DFT results

SnNb₄Se₈(001) surface in F4̄3m, 15.8 Å slab
functional: LDA
work function: 4.90 eV

Au₃Ni(110) surface in P4/mmm, 6.1 Å slab
functional: HSE06
work function: 5.17 eV

Bi3InSb2Te9, Sn substituting for Sb (site 2 of 2) in a sheet, 1 in 4
functional: SCAN+rVV10
remark: doubtful
work function: 5.17 eV

PdIrHf₂(001) surface in C2/m, 19.9 Å slab
functional: PBEsol
work function: 4.42 eV

TiVCoAl, (110) film, about 8 Å thick, with Ga for the outermost Al
functional: BEEF-vdW
work function: 4.47 eV

Pd₂Sr₃Ge₄, (110) slab, thickness ≈ 8 Å, indices referred to the ordered cell, Ni substituted for the outermost Pd
functional: optB88-vdW
work function: 3.53 eV

CuPt₂Mo(110) surface in P4/mmm, 5.8 Å slab
functional: PBEsol
work function: 5.06 eV

NiRhBa₂(112̄0) surface in R3m, 4.2 Å slab
functional: HISS
work function: 2.43 eV

Zn₃RhCa₂(101̄0) surface in P6₃/mmc, 9.2 Å slab
functional: PBEsol
work function: 2.68 eV

CuNiYSi₂(100) surface in I4̄m2, 11.8 Å slab
functional: LDA
work function: 4.45 eV

NbTi₂CN₂(100) surface in I4mm, 7.6 Å slab
functional: HSE06
work function: 3.10 eV

Zn₄YSr₃(110) surface in P4/mmm, 13.2 Å slab
functional: HISS
work function: 3.01 eV

NbSi₂C₃(100) surface in Imm2, 9.4 Å slab
functional: r2SCAN+SOC
work function: 4.13 eV

YAu2 in I4/mmm, (001) surface, 17.9 Å film
functional: r2SCAN+SOC
work function: 4.75 eV

YZn3, (001) film, about 10 Å thick
functional: optB88-vdW
work function: 3.54 eV

Mo₂WNb₂S₁₀, free-standing 2D crystal
functional: HSE06
work function: 6.10 eV

Fe3PtNi2 in P4/mmm, (110) surface, 3.6 Å film
functional: HSE06
work function: 4.44 eV

Hf5Zn3 in P4/mmm, (110) surface, 4.5 Å film
functional: r2SCAN
work function: 4.20 eV

CuMgP(101̄0) surface in P6̄2m, 10.9 Å slab
functional: PBEsol
work function: 3.18 eV

Sn₅Ag(010) surface in Cmmm, 7.3 Å slab
functional: LDA
work function: 4.15 eV

Nb₃B₂(101) surface in P4/mbm, 5.8 Å slab
functional: r2SCAN
work function: 3.68 eV
lab value: Nb3B2 (P4/mbm): work function = 3.37 eV (298 K)

GaAu₅Ba₂(100) surface in I4mm, 16.3 Å slab
functional: PBEsol
work function: 3.90 eV

SnCuSb(112̄0) surface in P3m1, 6.1 Å slab
functional: PBEsol
work function: 4.39 eV

Ca8Mg2In in Imm2, (100) surface, 8.2 Å film
functional: HSE06
work function: 3.01 eV

Au2AgZn in R-3m, (11-20) surface, 13.1 Å film
functional: r2SCAN+SOC
work function: 4.51 eV

WFe5Al4 in P4/mmm, (110) surface, 8.1 Å film
functional: HSE12s
work function: 4.63 eV

Sn₅Pd₂La₄(110) surface in C2/m, 4.3 Å slab
functional: r2SCAN
work function: 3.58 eV

Au₃GeSb(010) surface in P1̄, 6.2 Å slab
functional: HSE06
remark: doubtful
work function: 4.63 eV

Bi₂Ti₆P(101̄0) surface in P6̄2m, 6.3 Å slab
functional: r2SCAN+D3(BJ)
work function: 3.91 eV

InPd₂(110) surface in C2/m, 11.1 Å slab
functional: BEEF-vdW
work function: 4.54 eV

InRu₄Hf₅(110) surface in P4/mmm, 9.0 Å slab
functional: HSE06
work function: 4.37 eV

AlAg₆(001) surface in C2/m, 12.6 Å slab
functional: r2SCAN
work function: 4.04 eV